| Crystal | Symmetry | System | Method | Result |
|---|---|---|---|---|
| TlAlSiO4 | Pnma | interstitial O, in the growth that favours it most | r²SCAN with HSE06 band edges | ΔEf(q = +2) with the Fermi energy at the VBM 0.70 eV |
| barium zinc iron fluoride (Ba2ZnFe2F14) | No. 7 | - | r²SCAN+U | conduction-band effective mass 26.00 m_0 |
| ZnRhTeO6 | No. 163 | - | DFT (r2SCAN) | AU 0.89 |
| Fe2Ni8Ir | C2/m | - | r²SCAN+SOC | anisotropy constant K 0.75 MJ/m³; magnetic anisotropy energy (MAE) 0.057 meV per magnetic atom; anisotropy field 1.6 T; magnetic hardness parameter κ 0.83; theoretical (BH)_max 274 kJ/m³ |
| intermetallic VNi6Pt | No. 187 | - | r²SCAN+SOC | anisotropy constant K -3.25 MJ/m³; magnetic anisotropy energy (MAE) -1.8 meV per magnetic atom |
| intermetallic Mg8IrAu2 | No. 12 | iridium-193 Mössbauer spectra | DFT (r2SCAN) | Ir quadrupole splitting -1.16 mm/s; Vzz at the Ir nucleus -7.41 ×10²¹ V/m²; Ir quadrupolar asymmetry parameter ηQ 0.33 |
| rhombohedral LaAlO3 | No. 167 | O monovacancy (V_O) | PBE0 | (+2/+1) CTL above the VBM 3.91 eV; (+1/0) CTL above the VBM 4.30 eV |
| intermetallic Mn2FeRu | No. 216 | - | r²SCAN+SOC | anisotropy constant K -0.89 MJ/m³; magnetic anisotropy energy (MAE) -0.10 meV per magnetic atom |
| Y2CrFe | R3m | - | r²SCAN+SOC | μ_orb of Cr (spins ∥ c) -0.017 μ_B; local orbital moment on Cr for spin quantisation along the a axis -0.018 μ_B; local orbital moment on Fe for spin quantisation along the a axis 0.049 μ_B |
| radium iridium fluoride (RaIrF6) | No. 148 | - | DFT (r2SCAN) | Vzz at the Ir nucleus -42.8 ×10²¹ V/m²; Ir quadrupolar asymmetry parameter ηQ 0.12; abs(CQ) for Ir 844 MHz; highest NQR transition frequency for Ir 423 MHz |
| Rb2CrBr2Cl2 | No. 64 | - | r²SCAN+SOC | anisotropy constant K 0.0001 MJ/m³; magnetic anisotropy energy (MAE) 0.0001 meV per magnetic atom |
| SrVTeO6 | No. 149 | - | DFT (r2SCAN) | 1D u_rms(Sr) at 0 K 0.043 Å; 1D u_rms(V) at 0 K 0.040 Å; 1D u_rms(Te) at 0 K 0.032 Å; 1D u_rms(O) at 0 K 0.057 Å |